Calculated properties

Formula & Symmetry & Functional & Computed VBM–CBM gap [eV] \\
\hline
Sc8CTe3Se3 & R-3m & HSE06 & 0.00 \\
Ca4P2Te & I-42d & HSE06 & 2.41 \\
LiFeSi2O6 & C2/c & HSE06 & 4.02 \\
KNa3In9 & Cmce & r2SCAN & 0.22 \\
RbCO2N4 & C2/c & r2SCAN & 1.61 \\
C9H12O3S & P21 & HSE06 & 4.68 \\
CsNiCuH6 & P312 & HSE06 & 1.53 \\
Al(NH3)2F3 & C2/m & HSE06 & 8.16 \\
scheelite-type RbIO4 & - & HSE06 & 4.57 \\
BSF & Amm2 & r²SCAN+rVV10 & 2.92 \\
Ta3Ru2 & P4/mmm & r2SCAN & 0.00 \\
LaFeCoGe2 & I-4m2 & HSE06 & 0.00 \\
Ba3CrN4 & Pnma & HSE06 & 2.65 \\
Ag2Ir3O8 & C2/m & r2SCAN & 0.00 \\
K2CuMgCl5 & Cmc21 & HSE06 & 3.93 \\
Cu2HgSiTeS3 & Cm & HSE06 & 1.21 \\